First-principles data

Within optB88-vdW, ScAgZn2 in Fm-3m is found to have a calculated band gap of 0.00 eV. Ag2GaBSSe3 in P1 (-1% biaxial strain in the (001) plane) was studied in DD-RSH-CAM, where its calculated band gap equals 2.50 eV.